| crystal | space group | functional | result |
|---|---|---|---|
| SnSb<sub>6</sub>Te<sub>10</sub> | #166 | r²SCAN+rVV10 | V<sub>zz</sub> at the Sn nucleus 0.41 ×10²¹ V/m² |
| Ca<sub>6</sub>Au<sub>2</sub>P | #14 | r2SCAN | V<sub>zz</sub> at the Au nucleus 15.9 ×10²¹ V/m²; EFG asymmetry parameter η at the Au site 0.50; abs(C<sub>Q</sub>) for Au 211 MHz; max. NQR freq. (Au) 110 MHz |
| ordered Hg<sub>0.5</sub>Cd<sub>0.5</sub>S | #31 | r²SCAN+rVV10 | V<sub>zz</sub> at the Hg nucleus 1.16 ×10²¹ V/m²; EFG asymmetry parameter η at the Hg site 0.46; abs(C<sub>Q</sub>) for Hg 10.9 MHz; max. NQR freq. (Hg) 5.62 MHz |
| AuZn<sub>2</sub>Ga<sub>8</sub> | #12 | r2SCAN | V<sub>zz</sub> at the Au nucleus 3.66 ×10²¹ V/m²; EFG asymmetry parameter η at the Au site 0.80; abs(C<sub>Q</sub>) for Au 48.4 MHz; max. NQR freq. (Au) 26.6 MHz |